DFT results

## a 4-layer stack of InSe in AbbA BccB CaaC BccB stacking, sites lettered from the bottom, anions in capitals
optB86b-vdW results
remark: not checked against measurements; sensitive to the choice of valence shells
interlayer binding energy per interface: 18.84 meV/Å²

## a 6-layer stack of WS2 in AbA CaC BcB CaC AbA BcB stacking, sites lettered from the bottom, anions in capitals
r2SCAN+rVV10 results
remark: not checked against measurements
interlayer binding energy per interface: 22.39 meV/Å²

## a bilayer of α-In2Se3-type In2S3 (fourfold side up) on α-In2Se3-type In2S3 (fourfold side down) sliding from AbBcA BcAaB to AbBcA CaBbC stacking, sites lettered from the bottom, anions in capitals
optB86b-vdW results
remark: not checked against measurements; this method probably binds layers somewhat too strongly
interlayer binding energy (in AbBcA BcAaB stacking): 20.11 meV/Å²

## parallel bilayer of WSi$_{2}$N$_{4}$ sliding from AbBcBbA BcCaCcB to AbBcBbA CaAbAaC stacking, site order: bottom to top, uppercase = anion
optB86b-vdW results
remark: not checked against measurements; this method probably binds layers somewhat too strongly
interlayer cohesive energy: 27.27 meV/Å²
energy barrier for interlayer sliding: 11.82 meV per unit cell
interlayer sliding barrier per unit area: 1.613 meV/Å²

## parallel CdCl$_{2}$-on-ZrSe$_{2}$ bilayer undergoing a sliding-induced stacking transition from AbC AbC to AbC BcA, atomic planes listed from the bottom, A/B/C for anions, layers strained to share one in-plane unit cell
rev-vdW-DF2 results
remark: not checked against measurements; sensitive to the choice of valence shells
AbC AbC-stacked interlayer binding energy: 14.87 meV/Å²
ΔE$_{slide}$ out of AbC AbC stacking: 19.22 meV per unit cell
area-normalized sliding barrier from AbC AbC stacking: 1.545 meV/Å²
sliding activation energy out of AbC BcA stacking: 7.35 meV per unit cell
maximum interlayer shear stress for sliding out of AbC AbC stacking: 317 MPa

## monolayer GaSe on a polar monolayer of α-In2Se3-type In2Te3, 2×2 on √3×√3 cells, rotated by 30°, the polar layer strained to fit, the polar layer's dipole away from GaSe, which lies on its sixfold side
optB86b-vdW results
remark: not checked against measurements; sensitive to the choice of valence shells
interlayer cohesive energy: 15.64 meV/Å²
vertical distance between the nearest atomic planes of adjacent layers: 3.500 Å

## bilayer of GaSe-type In2SSe (S-In-In-Se from the bottom) on GaSe-type In2SSe (Se-In-In-S from the bottom) sliding from AbbA BaaB to AbbA CbbC stacking, site order: bottom to top, uppercase = anion
DFT-LDA results
remark: not checked against measurements; the LDA lacks long-range dispersion
interlayer binding energy (in AbbA CbbC stacking): 10.06 meV/Å²

## 5-layer stack of WSe$_{2}$ in AbA BcB CbC AcA CaC stacking, site order: bottom to top, uppercase = anion
rev-vdW-DF2 results
remark: not checked against measurements; sensitive to the choice of valence shells
interlayer binding energy per interface: 22.79 meV/Å²

## bilayer of GaSe-type Ga2SSe (S-Ga-Ga-Se from the bottom) on ZrS2 sliding from AbC AbbA to AbC BccB stacking, atomic planes listed from the bottom, A/B/C for anions, layers strained to share one in-plane unit cell
rev-vdW-DF2 results
remark: not checked against measurements; sensitive to the choice of valence shells
interlayer binding energy (in AbC AbbA stacking): 17.62 meV/Å²
sliding barrier per unit cell out of AbC AbbA stacking: 24.75 meV per unit cell
ΔE$_{slide}$/A out of AbC AbbA stacking: 2.115 meV/Å²
sliding barrier out of AbC BccB stacking: 6.23 meV per unit cell
peak interlayer shear stress (out of AbC AbbA stacking): 435 MPa

## anti-aligned bilayer HfS$_{2}$ under interlayer sliding (initial stacking AbC AcB, final stacking AbC BaC), biaxial strain ε = +2%, site order: bottom to top, uppercase = anion
optB86b-vdW results
remark: not checked against measurements; this method probably binds layers somewhat too strongly
interlayer cohesive energy: 19.95 meV/Å²
energy barrier for interlayer sliding: 12.30 meV per unit cell
interlayer sliding barrier per unit area: 1.046 meV/Å²

## a bilayer of GaSe-type GaInS2 (S-In-Ga-S from the bottom) on HfSe2 sliding from AbC AccA to AbC BaaB stacking, sites lettered from the bottom, anions in capitals, strained to a common lattice
rev-vdW-DF2 results
remark: not checked against measurements; sensitive to the choice of valence shells
interlayer binding energy (in AbC AccA stacking): 17.78 meV/Å²
sliding barrier out of AbC AccA stacking: 20.99 meV per unit cell
ΔE/A for sliding out of AbC AccA stacking: 1.738 meV/Å²
interlayer sliding barrier for sliding away from AbC BaaB stacking: 7.96 meV per unit cell
τ$_{max}$ out of AbC AccA stacking: 354 MPa